## Sm3Tb(PO4)4 (Cm)
r2SCAN results
nearest neighbours (P–O): 1.54 Å
nearest neighbours (Tb–O): 2.34 Å
nearest neighbours (Sm–O): 2.36 Å

## Y4Sc (I4/mmm)
r2SCAN results
nearest neighbours (Y–Sc): 3.43 Å
nearest neighbours (Y–Y): 3.53 Å

## Np2BrF6 (C2/m)
r2SCAN results
nearest neighbours (Np–F): 2.25 Å
nearest neighbours (Np–Br): 2.85 Å

## Dy3BiO7 (Cmcm)
r2SCAN results
nearest neighbours (Bi–O): 2.07 Å
nearest neighbours (Dy–O): 2.22 Å

## Ca2BN2F (Pnma)
r2SCAN results
nearest neighbours (B–N): 1.32 Å
nearest neighbours (Ca–N): 2.33 Å
nearest neighbours (Ca–F): 2.34 Å

## Ag5Au6Bi (Immm)
r2SCAN results
nearest neighbours (Ag–Au): 2.84 Å
nearest neighbours (Ag–Ag): 2.89 Å
nearest neighbours (Ag–Bi): 3.03 Å

## TaReSi (P-62m)
r2SCAN results
nearest neighbours (Re–Si): 2.42 Å
nearest neighbours (Ta–Si): 2.65 Å

## La2Ru2Ga2C (C2/m)
r2SCAN results
nearest neighbours (Ru–C): 1.87 Å
nearest neighbours (Ru–Ga): 2.49 Å
nearest neighbours (La–C): 2.80 Å

## C12H6O3 (C2/c)
r2SCAN+rVV10 results
nearest neighbours (C–H): 1.08 Å
nearest neighbours (C–C): 1.36 Å
nearest neighbours (C–O): 1.36 Å

## Pd2PtAu9 (P4/mmm)
r2SCAN results
nearest neighbours (Au–Au): 2.87 Å
nearest neighbours (Pd–Au): 2.87 Å
nearest neighbours (Pt–Au): 2.88 Å

## C16H22Cl2N2O6PdS2 (P-1)
r2SCAN+rVV10 results
nearest neighbours (H–O): 1.04 Å
nearest neighbours (H–C): 1.08 Å
nearest neighbours (C–O): 1.22 Å
nearest neighbours (N–C): 1.34 Å
nearest neighbours (C–C): 1.38 Å
nearest neighbours (O–S): 1.53 Å

## AuGaGe (P6_3mc)
r2SCAN results
nearest neighbours (Ga–Ge): 2.48 Å
nearest neighbours (Au–Ge): 2.61 Å